With DFT-PBEsol, we obtain for tetragonal HfMnAu4 (P4/mmm) (pressurized to 4 GPa) (remark: without LO-TO splitting) a highest optical phonon frequency at Γ of 196 cm^-1.